DFT results

* monoclinic HfO2 in P21/c, Si on Hf's site next to Ta on Hf's site, charge +1, atom: Ta with 7 O at 1.96 to 2.24 Å, part of the defect: r2SCAN ΔSCF (remark: such values missed their lab check, which had only other elements; the frozen core may make Ta's shifts 10 to 20% too large) ΔEB(Ta 4f) relative to Ta_Hf (q = +1) -0.37 eV, initial-state contribution to the Ta 4f core-level shift relative to substitutional Ta on the Hf site in charge state +1 -0.39 eV, final-state screening term in ΔEB(Ta 4f) relative to Ta_Hf(q = +1) 0.02 eV